DFT results

Crystal  Space group  Method  Average volume per atom [Å3/atom]
FrRbCu2Te2  #8  r²SCAN+rVV10  33.7
Sr4SiAs4  #137  r²SCAN+rVV10  28.5
CaCd2ZnO4  #10  r²SCAN  12.4
Cs2TlF6  Fm-3m  r²SCAN  21.5
PbBiInCl6  #163  r²SCAN+rVV10  32.9
Cs2TmZn3F12  R-3m  r²SCAN  16.4
Sr2CuRhO6  I4/m  r²SCAN  12.0
CaYRhGe2  #12  r²SCAN  21.1